First-principles data

We ran transition-state theory on HSE06-D3(BJ)//r²SCAN+rVV10 on the reaction Ru(tmm)(CO)3 → RuC7H6O3* (in which the surface's O-H bond parts; Ru(tmm)(CO)3 = tricarbonyl(trimethylenemethane)ruthenium) at a full inhibitor layer of (dimethylamino)trimethylsilane (bound by SiMe3(NMe2) + H* → SiC3H9* + C2H7N; 3.1 per nm²), less one molecule per cell, on (-111) facet of monoclinic HfO2 bearing 2.3 terminal and 2.3 bridging hydroxyl (OH) groups per square nanometer (A = 1.31 nm², P = 10 Pa) (remark: not checked against measurements; the product can fall back, so it assumes a further step that takes 1 s; the reference layer relaxed to a lower form; with estimated vibrations) and found that its log10 of the net rate per site in s⁻¹, ignoring competing reactions (150 °C) is -8.9, its log10 of the net rate per site in s⁻¹, ignoring competing reactions (250 °C) is -10.1 and its log10 of the net rate per site in s⁻¹, ignoring competing reactions (350 °C) is -10.9.